Crystal & Space group & Case & Functional & Surface energy [J/m2] \\
\hline
MnB & Cmcm & (001) surface, 4.4 Å film & r2SCAN+rVV10 & 3.28 \\